DFT results

copper(I) azide in No. 141 was studied in a search for surface states (r²SCAN+rVV10), where its computed energy depth to which empty surface states extend into the bandgap equals 0.00 eV, its computed extent of occupied surface states into the band gap equals 0.07 eV and its computed energy range of the band gap covered by surface states equals 0.07 eV.